DFT results

formula & space group & system & method & remark & average electron effective mass [m_0] \\
\hline
lutetium tantalate & P$\bar{4}$m2, no. 115 & - & DFT (PBE) & doubtful & 0.68 \\
HZO & Cmmm, no. 65 & +0.5% biaxial strain parallel to (001) & DFT (PBE) & doubtful & 0.88 \\